First-principles data

r2SCAN meta-GGA gives LiLuC2O6 [R-3] a lattice constant a of 4.798 Å and a lattice constant c of 15.62 Å.
WC predicts that V₂AuS₄(100) [Imm2] (4.7 Å thick layer) has a density of states within about 0.2 eV of the Fermi level of 0.687 states/eV per atom.
r2SCAN meta-GGA predicts that MnCoO₄(110) [Imma] (8.0 Å thick layer) (remark: doubtful) has a largest spin moment on one atom of 2.653 μB.
revTPSS predicts that Ag₂InGaGeO₆ [C2] (remark: doubtful: it includes the strain energy of another functional's geometry) has an energy of mixing from Ag2In2GeO6 and Ag2Ga2GeO6 in the C2/m structure of 14.13 meV/atom.